Calculated properties

Task: estimate the ωB97M-V/SMD//B3LYP-D4 result for the cleavage of the Si–Si bond in the Si cluster model SiH$_{2}$(OH)-SiH$_{2}$SiH$_{3}$ by HF in water (3 extra explicit H2O, [etchant] = 1 M, associative pathway) (remark: this method missed its lab check).
Answer: Gibbs free energy of the reactant complex relative to the separated reactants at 25 °C 23.0 kJ/mol, free energy of TS1 (Si–F formation with H transfer) relative to the isolated reactants at 25 °C 57.1 kJ/mol, relative Gibbs energy of intermediate 1 (adduct, 25 °C, separated reactants = 0) 49.0 kJ/mol, Gibbs free energy ΔG at 25 °C of the second transition state, in which the Si–Si bond breaks, referenced to infinitely separated reactants 74.8 kJ/mol, Gibbs free energy change at 25 °C from the separated reactants to the second intermediate, with the bond broken and a new group bonded to the central atom 61.6 kJ/mol and G(product complex) − G(separated reactants) at 25 °C -98.0 kJ/mol

Q: What does ωB97M-V/C-PCM//B3LYP-D4 give for the H$_{2}$O$_{2}$-induced oxidation in water of the Ge–Si linkage in a Ge(SiH$_{3}$)(OH)$_{2}$–SiH$_{3}$ cluster representing SiGe (6 more waters included explicitly, 1 mol dm⁻³ etchant, oxidation proceeds stepwise) (remark: this method missed its lab check)?
A: The Gibbs free energy of the reactant complex relative to the separated reactants at 25 °C is 13.1 kJ/mol, the ΔG‡(TS1) relative to separated reactants (Si–O formation + 3 H transfers, 25 °C) is 88.0 kJ/mol, the free energy of INT1 (bond still intact) relative to isolated reactants at 25 °C is 35.3 kJ/mol, the free energy of INT2 (bond broken, no replacement group bound) with respect to the isolated reactants at 25 °C is 22.3 kJ/mol, the Gibbs energy of the third transition state relative to the separated reactants (Ge-O forms, O-O breaks and 2 H transfers, 25 °C) is 76.3 kJ/mol and the G(product complex) − G(separated reactants) at 25 °C is -444.1 kJ/mol.

Task: estimate the PBE0-D3(BJ)/SMD//B3LYP-D4 result for the aqueous cleavage of the Ga-O bond of Ga(OH)2(H2O)-OIn(OH)2(H2O) (a cluster model of an oxide of In, Ga, Zn or Sn, such as IGZO or ITO) by F⁻ (3 additional explicit water molecules, 1 M etchant, pathway in which the metal first binds the incoming group) (remark: this method missed its lab check; includes the metal's uptake of water; the metal may hold too few waters; forms with a further bridge, which can be much lower, were left out).
Answer: Gibbs free energy of the reactant complex relative to the separated reactants at 25 °C -21.4 kJ/mol, first transition-state free energy referenced to the reactants at infinite separation (gallium–fluorine bond formation, 25 °C) 10.6 kJ/mol, G(intermediate) − G(separated reactants) at 25 °C (bond intact, new non-aqua ligand on the metal) -14.5 kJ/mol, ΔG‡(TS2) with respect to the separated reactants for Ga–O bond scission at 25 °C 2.9 kJ/mol and G(product complex) − G(separated reactants) at 25 °C -11.8 kJ/mol

Task: estimate the ωB97M-V/SMD//B3LYP-D4 result for the aqueous cleavage of the Si-O bond of SiH2(OSiH3)-OSiH3 (a cluster model of hydrogen silsesquioxane) by water (helped by H3PO4) (3 extra explicit H2O, [etchant] = 1 M, associative pathway) (remark: this method missed its lab check).
Answer: Gibbs free energy of the reactant complex relative to the separated reactants at 25 °C 34.4 kJ/mol, ΔG‡(TS1) relative to separated reactants (Si–O formation + 3 H transfers, 25 °C) 81.5 kJ/mol, G(adduct intermediate) − G(separated reactants) at 25 °C 76.1 kJ/mol and G(product complex) − G(separated reactants) at 25 °C 37.4 kJ/mol